First-principles data

1. NiTaP (P21/m): r2SCAN average Bader volume per Ta atom 13.0 Å3, average Bader volume per Ni atom 10.5 Å3, average Bader volume per P atom 14.8 Å3
2. CuNiMg4 (P4/mcc): r2SCAN average Bader volume per Mg atom 8.7 Å3, average Bader volume per Ni atom 35.8 Å3, average Bader volume per Cu atom 33.4 Å3
3. Ga10PtLa3 (Pmmm): r2SCAN average Bader volume per La atom 23.6 Å3, average Bader volume per Pt atom 23.2 Å3, average Bader volume per Ga atom 20.0 Å3
4. CrScN2 (R-3m): r2SCAN average Bader volume per Sc atom 8.2 Å3, average Bader volume per Cr atom 8.1 Å3, average Bader volume per N atom 11.8 Å3
5. Ag2RhZr (I4/mmm): r2SCAN average Bader volume per Zr atom 13.4 Å3, average Bader volume per Rh atom 19.6 Å3, average Bader volume per Ag atom 17.4 Å3
6. Ga6YCa5 (Immm): r2SCAN average Bader volume per Ca atom 14.8 Å3, average Bader volume per Y atom 17.5 Å3, average Bader volume per Ga atom 32.7 Å3
7. Ir8Rh2Co (C2/m): r2SCAN average Bader volume per Co atom 9.3 Å3, average Bader volume per Rh atom 12.9 Å3, average Bader volume per Ir atom 14.7 Å3
8. Rh3TaSc2 (Cmmm): r2SCAN average Bader volume per Sc atom 10.2 Å3, average Bader volume per Ta atom 13.9 Å3, average Bader volume per Rh atom 21.5 Å3
9. BeLiH3 (P-1): r2SCAN average Bader volume per Li atom 3.6 Å3, average Bader volume per Be atom 2.1 Å3, average Bader volume per H atom 11.6 Å3
10. NiAs-type ScTe (P63/mmc): r2SCAN+rVV10 average Bader volume per Sc atom 12.5 Å3, average Bader volume per Te atom 38.1 Å3
11. calcium gallogermanate (Ca3Ga2Ge4O14) (C2): r2SCAN average Bader volume per Ca atom 12.3 Å3, average Bader volume per Ga atom 7.7 Å3, average Bader volume per Ge atom 7.4 Å3, average Bader volume per O atom 14.2 Å3
12. SnAlGa14 (P4/mmm): r2SCAN average Bader volume per Ga atom 18.3 Å3, average Bader volume per Al atom 15.8 Å3, average Bader volume per Sn atom 22.3 Å3
13. Pd2Ba7Na3 (Cmmm): r2SCAN average Bader volume per Na atom 53.7 Å3, average Bader volume per Ba atom 51.5 Å3, average Bader volume per Pd atom 48.3 Å3
14. AuLa5Te4 (I4/m): r2SCAN+rVV10 average Bader volume per La atom 24.4 Å3, average Bader volume per Au atom 40.4 Å3, average Bader volume per Te atom 42.0 Å3
15. Zn2O10Se2 (P21/c): r2SCAN average Bader volume per Zn atom 11.0 Å3, average Bader volume per Se atom 8.1 Å3, average Bader volume per O atom 16.5 Å3
16. HfTaNb4 (C2/m): r2SCAN average Bader volume per Hf atom 17.0 Å3, average Bader volume per Ta atom 20.1 Å3, average Bader volume per Nb atom 18.7 Å3
17. KGdTe4 (P4/nbm): r2SCAN+rVV10 average Bader volume per K atom 22.2 Å3, average Bader volume per Gd atom 18.6 Å3, average Bader volume per Te atom 40.5 Å3
18. ScY3 (P-6m2): r2SCAN average Bader volume per Y atom 31.3 Å3, average Bader volume per Sc atom 26.2 Å3
19. Ag10Pd2Sr (Fmmm): r2SCAN average Bader volume per Sr atom 19.0 Å3, average Bader volume per Pd atom 18.2 Å3, average Bader volume per Ag atom 18.9 Å3
20. PbTlGeTe3 (P21/m): r2SCAN+rVV10 average Bader volume per Tl atom 32.9 Å3, average Bader volume per Pb atom 27.8 Å3, average Bader volume per Ge atom 20.4 Å3, average Bader volume per Te atom 39.9 Å3
21. C12H6CdF2N2O4 (C2/c): r2SCAN+rVV10 average Bader volume per Cd atom 15.5 Å3, average Bader volume per C atom 9.1 Å3, average Bader volume per O atom 15.8 Å3, average Bader volume per N atom 14.0 Å3, average Bader volume per H atom 4.9 Å3, average Bader volume per F atom 15.2 Å3
22. PuUO4 (R-3m): r2SCAN+U average Bader volume per U atom 14.8 Å3, average Bader volume per Pu atom 16.9 Å3, average Bader volume per O atom 12.3 Å3
23. FeMn5MgO12 (P1): r2SCAN+U+rVV10 average Bader volume per Mg atom 4.9 Å3, average Bader volume per Mn atom 7.0 Å3, average Bader volume per Fe atom 7.7 Å3, average Bader volume per O atom 13.0 Å3
24. Ga3CoEr8 (P63mc): r2SCAN average Bader volume per Er atom 19.5 Å3, average Bader volume per Co atom 29.4 Å3, average Bader volume per Ga atom 33.8 Å3
25. Nb4C2SbAs (P-6m2): r2SCAN average Bader volume per Nb atom 13.0 Å3, average Bader volume per C atom 12.1 Å3, average Bader volume per Sb atom 24.7 Å3, average Bader volume per As atom 20.5 Å3
26. In3Zn5La2 (Ibam): r2SCAN average Bader volume per La atom 24.6 Å3, average Bader volume per Zn atom 19.0 Å3, average Bader volume per In atom 25.3 Å3
27. Pu3CdRb2O12 (P-1): r2SCAN+U average Bader volume per Rb atom 31.8 Å3, average Bader volume per Cd atom 14.2 Å3, average Bader volume per Pu atom 13.5 Å3, average Bader volume per O atom 16.8 Å3
28. AlCo5Sc12 (Immm): r2SCAN average Bader volume per Sc atom 14.2 Å3, average Bader volume per Co atom 27.3 Å3, average Bader volume per Al atom 38.6 Å3
29. Li5Hg4Pb (P4/mmm): r2SCAN average Bader volume per Li atom 3.7 Å3, average Bader volume per Hg atom 32.9 Å3, average Bader volume per Pb atom 38.0 Å3
30. SnLiCsBr6 (P312): r2SCAN+rVV10 average Bader volume per Cs atom 39.4 Å3, average Bader volume per Li atom 3.8 Å3, average Bader volume per Sn atom 14.6 Å3, average Bader volume per Br atom 39.3 Å3
31. C2H10Cl2N2Pt (P4/mnc): r2SCAN+rVV10 average Bader volume per N atom 10.5 Å3, average Bader volume per H atom 5.0 Å3, average Bader volume per Pt atom 18.4 Å3, average Bader volume per C atom 9.7 Å3, average Bader volume per Cl atom 27.6 Å3
32. TaInS2 (P63/mmc): r2SCAN+rVV10 average Bader volume per In atom 24.7 Å3, average Bader volume per Ta atom 13.0 Å3, average Bader volume per S atom 21.3 Å3